Compound; Space group; Functional; Calculated density [g/cm3]; Mean nearest-neighbour (NN) spacing [Å]; Lattice parameter along the a axis [Å]; Lattice parameter c [Å]; Average nearest-neighbor distance at the 4-coordinate Sb site [Å]
LiTlSnSb2; P-4m2; DFT-PBE; 5.352; 2.996; 4.668; 8.168; 2.921